Simulation summary

According to PBEsol+D3, TlHO (P-1, #2) has a density of states within about 0.2 eV of the Fermi level of 0.476 states/eV per atom.
At the optB86b-vdW level, LaCoSn6 (P4/mmm) (at 0.5 GPa) shows a density of states within about 0.2 eV of the Fermi level of 0.794 states/eV per atom.
According to HSE06, Y4Sb3Te (Pmm2) has a density of states within about 0.2 eV of the Fermi level of 0.254 states/eV per atom.
At the SCAN level, Bi2PS (R-3m, #166) (remark: doubtful) shows a density of states within about 0.2 eV of the Fermi level of 0.452 states/eV per atom.
At the r2SCAN level, TaFe4Hg (F-43m) (on the lattice of TaFe4Zn) shows a density of states within about 0.2 eV of the Fermi level of 0.597 states/eV per atom, a spin polarisation near the Fermi level of -4.35 %, a shear modulus (Hill average) of 113.7 GPa, a Young's modulus (Hill average) of 291.2 GPa, an elastic constant C11 of 346.0 GPa and an elastic constant C12 of 159.3 GPa.
According to LDA (VWN), TaS2 (R3m) (at 6 GPa) has a density of states within about 0.2 eV of the Fermi level of 0.750 states/eV per atom and a mean Fermi velocity of 2.939 10⁵ m/s.
According to PBEsol, AuBi (P63/mmc) has a density of states within about 0.2 eV of the Fermi level of 0.387 states/eV per atom, a shear modulus (Hill average) of 21.00 GPa, a Young's modulus (Hill average) of 58.49 GPa, an elastic constant C11 of 109.5 GPa, an elastic constant C12 of 87.46 GPa and an elastic constant C13 of 67.00 GPa.
According to r2SCAN+D3(BJ), TaNb2S3Se3 (P3m1, #156) has a density of states within about 0.2 eV of the Fermi level of 0.600 states/eV per atom.
At the WC level, rock-salt TaC (Fm-3m) (+1.6% biaxial strain in the (001) plane, other dimensions held) shows a density of states within about 0.2 eV of the Fermi level of 0.323 states/eV per atom and a mean Fermi velocity of 9.360 10⁵ m/s.
At the TPSS level, MgBiSeS (R3m, #160) shows a density of states within about 0.2 eV of the Fermi level of 0.325 states/eV per atom and a mean Fermi velocity of 5.832 10⁵ m/s.
At the r2SCAN level, BaVCoP2 (I-4m2, #119) (at 6 GPa) shows a density of states within about 0.2 eV of the Fermi level of 0.614 states/eV per atom, a spin polarisation near the Fermi level of -21.83 % and a largest spin moment on one atom of 1.204 μB.
At the WC level, Ag2Cu2Zn (R-3m, #166) shows a density of states within about 0.2 eV of the Fermi level of 0.282 states/eV per atom.
According to r2SCAN, EuPd2Si2 (P4/nmm, #129) has a density of states within about 0.2 eV of the Fermi level of 0.983 states/eV per atom, a spin polarisation near the Fermi level of 57.02 % and a largest spin moment on one atom of 6.754 μB.
According to r2SCAN+SOC, LuIrAl (P-62m, #189) (-2.4% biaxial strain in the (0001) plane) has a density of states within about 0.2 eV of the Fermi level of 0.674 states/eV per atom, an energy relative to the unstrained cell of 4.310 meV/atom and a mean in-plane stress, positive in tension of -1.796 GPa.
According to HSE06, La4Zn2Mg (R-3m) (on the lattice of La4Zn2Al) has a density of states within about 0.2 eV of the Fermi level of 0.874 states/eV per atom.
At the v2-sregTM level, SmFe2C2 (I4/mmm, #139) shows a density of states within about 0.2 eV of the Fermi level of 1.121 states/eV per atom, a spin polarisation near the Fermi level of 55.96 % and a largest spin moment on one atom of 5.324 μB.
According to r2SCAN+SOC, Mg2Y6N (Fm-3m) (-0.8% biaxial strain in the (001) plane) has a density of states within about 0.2 eV of the Fermi level of 0.805 states/eV per atom, an energy relative to the unstrained cell of 1.197 meV/atom and a mean in-plane stress, positive in tension of -0.837 GPa.
At the r2SCAN level, LaCuGa3 (I4mm) (-1% uniaxial strain along [110]) shows a density of states within about 0.2 eV of the Fermi level of 0.286 states/eV per atom, an energy relative to the unstrained cell of 0.722 meV/atom and a uniaxial stress, positive in tension of -1.141 GPa.
According to HSE06, Zr4BN3 (Pm-3m, #221) (at 8 GPa) has a density of states within about 0.2 eV of the Fermi level of 0.266 states/eV per atom.
At the optB88-vdW level, Au4Hg3 (Immm, #71) shows a density of states within about 0.2 eV of the Fermi level of 0.294 states/eV per atom.
At the HLE17 level, SrPt2AlGe (P4/nmm, #129) (on the lattice of SrPt2SnGe) shows a density of states within about 0.2 eV of the Fermi level of 0.518 states/eV per atom.
According to PBEsol, La4Au3Zn (Pmm2, #25) has a density of states within about 0.2 eV of the Fermi level of 0.902 states/eV per atom, a shear modulus (Hill average) of 13.09 GPa, a Young's modulus (Hill average) of 36.81 GPa, a Poisson's ratio (Hill average) of 0.406, a longitudinal speed of sound in a polycrystal of 2.947 km/s and a transverse speed of sound in a polycrystal of 1.174 km/s.
At the PBEsol+D3(BJ) level, Cu3AsSe4 (I-42m, #121) shows a density of states within about 0.2 eV of the Fermi level of 0.305 states/eV per atom.
At the PBEsol+SOC level, LaTiAl2O6 (P-3m1, #164) shows a density of states within about 0.2 eV of the Fermi level of 0.443 states/eV per atom, a largest spin moment on one atom of 0.870 μB and a largest orbital moment on one atom, in size of 0.013 μB.